{"formula": "La2Cu4ZnGa3", "sg": "P-4m2", "xc": "r²SCAN", "reflectance (450 nm) [%]": 50, "reflectance (550 nm) [%]": 53, "reflectance (633 nm) [%]": 61, "reflectance (650 nm) [%]": 62}
{"formula": "C12H10AgN3O5", "sg": "C2", "xc": "HSE", "computed least direct gap [eV]": 3.27, "computed band gap with spin-orbit coupling [eV]": 3.24}
{"formula": "Pd4Sb", "sg": "Cmmm", "xc": "r²SCAN", "permittivity at 633 nm (ε1)": -5.0, "permittivity at 633 nm (ε2)": 16}
{"formula": "RbRh5S8", "sg": "C2/m", "xc": "r²SCAN", "bulk modulus [GPa]": 77}
{"formula": "Ca2PdGa7", "sg": "P-4m2", "xc": "r²SCAN", "volume [Å³ per atom]": 19.3}
{"formula": "PdAuBi6", "sg": "R-3", "xc": "r2SCAN+rVV10", "states at the Fermi level [per eV per atom]": 0.43}
{"formula": "YPdAuSn", "sg": "F-43m", "xc": "r²SCAN", "interband ε2 (0.5 eV)": 34, "interband ε2 (0.75 eV)": 44, "interband ε2 (1 eV)": 32, "interband ε2 (1.25 eV)": 36, "interband ε2 (1.5 eV)": 36, "interband ε2 (2 eV)": 8.1}
{"formula": "Th2C3", "sg": "I-43d", "xc": "r²SCAN", "permittivity at 633 nm (ε1)": 5.5, "permittivity at 633 nm (ε2)": 15}
{"formula": "Cr4Ir5Zn", "sg": "P4/mmm", "xc": "r²SCAN", "net magnetic moment [μB per atom]": 0.00}
{"formula": "Bi2Cu5B4O14", "sg": "P-1", "xc": "r2SCAN+U", "magnetisation [T]": 0.039}
{"formula": "CsSb(SO4)2", "sg": "P212121", "xc": "HSE", "computed least direct gap [eV]": 5.68, "computed band gap with spin-orbit coupling [eV]": 5.57, "computed least direct gap with spin-orbit coupling [eV]": 5.59}
{"formula": "LaPd2P", "sg": "Cmcm", "xc": "r²SCAN", "wavelength (dip in reflectance) [nm]": 600, "reflectance (dip in reflectance) [%]": 37}